Calculated properties

crystal & space group & functional & result \\
\hline
Ba$_{7}$B$_{4}$S$_{13}$ & #15 & r2SCAN+rVV10 shifted to the HSE06 gap & refractive index at long wavelengths 2.15; electronic permittivity 4.64; refractive index at 589 nm 2.24; birefringence at long wavelengths 0.060; birefringence at 589 nm 0.065; Abbe number 18 \\
CrV$_{2}$O$_{6}$ & #2 & r2SCAN+U shifted to the HSE06 gap & refractive index at long wavelengths 2.21; electronic permittivity 4.86; refractive index at 589 nm 2.34; birefringence at long wavelengths 0.175; birefringence at 589 nm 0.246; onset of direct absorption at 1 per μm 2.52 eV \\
CrPaTaO$_{6}$ & #15 & r2SCAN+U shifted to the HSE06 gap & refractive index at long wavelengths 2.10; electronic permittivity 4.41; refractive index at 589 nm 2.16; birefringence at long wavelengths 0.214; birefringence at 589 nm 0.229; Abbe number 23 \\
Ra$_{2}$ScAmO$_{6}$ & #225 & r2SCAN shifted to the HSE06 gap & refractive index at long wavelengths 2.16; electronic permittivity 4.66; refractive index at 589 nm 2.24; Abbe number 16; onset of direct absorption at 1 per μm 3.03 eV; computed onset above band gap 0.14 eV \\
MnCr$_{2}$HfS$_{6}$ & #146 & r2SCAN shifted to the HSE06 gap & refractive index at long wavelengths 3.15; electronic permittivity 9.93; refractive index at 589 nm 4.44; birefringence at long wavelengths 0.116; birefringence at 589 nm 1.018; onset of direct absorption at 1 per μm 1.91 eV \\
K$_{4}$(O$_{2}$)$_{6}$Cl & #204 & r2SCAN shifted to the HSE06 gap & refractive index at long wavelengths 1.93; electronic permittivity 3.71; refractive index at 589 nm 0.51; onset of direct absorption at 1 per μm 1.53 eV; computed onset above band gap 0.09 eV; onset of direct absorption at 10 per μm 1.71 eV \\
Rb$_{2}$CaCrCl$_{6}$ & #139 & r2SCAN+U+rVV10 shifted to the HSE06 gap & refractive index at long wavelengths 1.66; electronic permittivity 2.74; refractive index at 589 nm 1.68; birefringence at long wavelengths 0.019; birefringence at 589 nm 0.022; Abbe number 44 \\
Sr$_{3}$SnAt$_{2}$ & #71 & r2SCAN shifted to the HSE06 gap + SOC & refractive index at long wavelengths 3.21; electronic permittivity 10.3; refractive index at 589 nm 2.96; birefringence at long wavelengths 0.376; birefringence at 589 nm 0.252; onset of direct absorption at 1 per μm 0.48 eV \\
SbS2 & C2/m & r2SCAN+rVV10 shifted to the HSE06 gap & refractive index at long wavelengths 3.26; electronic permittivity 10.6; refractive index at 589 nm 4.04; birefringence at long wavelengths 0.582; birefringence at 589 nm 1.264; onset of direct absorption at 1 per μm 2.10 eV \\
ReH$_{2}$Cl$_{6}$ & #15 & r2SCAN+rVV10 shifted to the HSE06 gap & refractive index at long wavelengths 1.90; electronic permittivity 3.63; refractive index at 589 nm 1.98; birefringence at long wavelengths 0.119; birefringence at 589 nm 0.150; onset of direct absorption at 1 per μm 2.62 eV \\
K$_{2}$LiCaBr$_{5}$ & #36 & r2SCAN+rVV10 shifted to the HSE06 gap & refractive index at long wavelengths 1.71; electronic permittivity 2.92; refractive index at 589 nm 1.74; birefringence at long wavelengths 0.014; birefringence at 589 nm 0.015; Abbe number 38 \\
C2H5AgN2O5 & P21 & r2SCAN+rVV10 shifted to the HSE06 gap & refractive index at long wavelengths 1.73; electronic permittivity 2.99; refractive index at 589 nm 1.76; birefringence at long wavelengths 0.142; birefringence at 589 nm 0.151; Abbe number 37 \\